DFT results

[rVV10] ordered Ga0.875Al0.125Se (P3m1) (remark: without LO-TO splitting): maximum zone-center phonon frequency (no LO-TO splitting) = 391 1/cm
[PBEsol] TaCr2Mn (F-43m), +1.2% biaxial strain in the (111) plane (remark: without LO-TO splitting): maximum zone-center phonon frequency (no LO-TO splitting) = 280 1/cm
[PET-MAD-S 1.6 (machine-learned potential)] MgBaOPo (P6_3mc), (0001) in-plane biaxial strain of +1% (remark: without LO-TO splitting): maximum zone-center phonon frequency (no LO-TO splitting) = 617 1/cm
[EAM (force field)] TiAg5 (P4/mmm) (remark: without LO-TO splitting): maximum zone-center phonon frequency (no LO-TO splitting) = 223 1/cm